Simulation summary

CrNiAl2 (P4/mmm, no. 123); r²SCAN+SOC; orbital moment of Cr for c-axis magnetisation: 0.002 Bohr magnetons; m_orb(Cr) for M ∥ a: -0.002 Bohr magnetons
LaSiP3 (P21/c, no. 14); HSE06+SOC; largest principal value of the undoped σ/τ tensor at 600 K: 5.6e-05 ×10¹⁸ per Ω m s; intrinsic conductivity per relaxation time σ/τ at 600 K along the second most conductive axis: 5.5e-05 ×10¹⁸ per Ω m s; smallest eigenvalue of the σ/τ tensor at zero doping and 600 K: 1.7e-05 ×10¹⁸ per Ω m s
IrV2Te6 (C2/m, no. 12), 193Ir Mössbauer effect; r²SCAN; quadrupolar splitting for Ir: 1.69 mm/s; electric field gradient (EFG) Vzz at iridium nuclei: 10.9 ×10²¹ V/m²; electric field gradient asymmetry η at the iridium nucleus: 0.22
MgFeSn4 (I4/mcm); r²SCAN; Néel temperature TN: 710 K; mean-field estimate of the ordering temperature: 780 K; θCW: -595 K; width of the magnon spectrum: 265 meV; fastest spin-wave speed: 170 km s⁻¹